DFT-PBE gives the tantalum nitride Ta$_{4}$N$_{5}$ (No. 87) a formation energy per atom of -1.1 eV per atom.
LDA (VWN) gives a (001) film of NiFe (about 8 Å thick ({311} on the underlying cubic axes), with Ru for the outermost Fe) a near-Fermi-level density of states (DOS, window half-width ≈ 0.2 eV) of 1.440 states/eV per atom, a spin polarization near the Fermi level of -13.92 % and a largest local magnetic moment (spin contribution) of 2.541 μ_B.
PBE+U predicts that the (001) rock salt manganese(II) oxide surface (10.8 Å film) (remark: not the ground state; doubtful: it includes the strain energy of another functional's geometry) has an E$_{surf}$ of 0.0 J/m^2.
DFT-PBE gives Sc$_{2}$PBrCl$_{2}$ (No. 123) an elastic tensor component C$_{44}$ of 18.56 GPa, a maximum phonon frequency at Γ (simulation cell) of 251.4 cm⁻¹ and an energy of mixing ΔE$_{mix}$ (reference states: Sc$_{2}$PBr$_{3}$ and Sc$_{2}$PCl$_{3}$, both in space group P4/mmm) of 21.91 meV atom⁻¹.
DFT-PBE predicts that a (100) film of WTaGe$_{2}$Si$_{2}$ (about 8 Å thick (on the ordered crystal's own axes)) has an a of 3.320 Å, a b of 6.633 Å, a ⟨d$_{NN}$⟩ of 2.609 Å and a z$_{max}$ − z$_{min}$ of the atomic positions of 6.954 Å.
DFT-PBEsol predicts that Zn at the Ir position in CrB-type IrTh (1 in 12) has a ΔE$_{sub}$ of 1.4 eV.
DFT-PBE gives As at the S position in a sheet of GeS (germanium monosulfide) (1 in 16) (remark: doubtful) a total spin moment per cell of 0.500 μ_B and a largest local magnetic moment (spin contribution) of 0.049 μ_B.
DFT-PBE gives a (111) film of Cu (copper) (about 10 Å thick, with Pd for the outermost Cu) an E$_{vac}$ − E$_{F}$ of 5.2 eV.
PBE+D3(BJ) predicts that NaBiS$_{2}$ (sodium bismuth sulfide) (No. 166) (remark: doubtful: it includes the strain energy of another functional's geometry) has a formation energy per atom of -0.9 eV per atom.
PET-OMat-S (machine-learned potential) predicts that chalcopyrite AlGaP$_{2}$ has a formation energy per atom of -0.5 eV per atom.
DFT-PBE gives a neutral vacant Te site (next to 3 W) in W$_{3}$TaS$_{6}$Te$_{2}$ (No. 156) (36-atom cell) (remark: doubtful) a near-Fermi-level density of states (DOS, window half-width ≈ 0.4 eV) of 0.264 states/eV per atom.
DFT-PBEsol predicts that ZrN (zirconium nitride) (No. 194) has a near-Fermi-level density of states (DOS, window half-width ≈ 0.2 eV) of 0.366 states/eV per atom and an average v$_{F}$ of 4.652 10⁵ m/s.
DFT-PBEsol predicts that the zirconium tantalum carbide Zr$_{3}$TaC$_{4}$ (No. 221) has a near-Fermi-level density of states (DOS, window half-width ≈ 0.4 eV) of 0.221 states/eV per atom, a Hill-averaged shear modulus G$_{H}$ of 190.7 GPa, an E$_{VRH}$ of 460.5 GPa, a Poisson's ratio (Hill) of 0.208, an aggregate compressional wave velocity V$_{P}$ of 7.778 km s⁻¹ and an aggregate shear-wave velocity V$_{S}$ of 4.725 km s⁻¹.
DFT-PBE gives the (11$\bar{2}$0) Y$_{2}$ClF surface (No. 160) (7.4 Å film) an ionization potential (IP) of 2.9 eV.
vdW-DF-cx gives a neutral vacant Ru site (site 2 of 2) in intermetallic ScRu$_{2}$ (No. 194) (36-atom cell, Ru-rich) (remark: doubtful: it includes the strain energy of another functional's geometry) an E$_{form}$ of 2.9 eV.
revPBE predicts that Se substituting for Cl in rock-salt KCl (Fm-3m) (1 in 16) has a total spin moment per cell of 1 μ_B and a largest local magnetic moment (spin contribution) of 0.946 μ_B.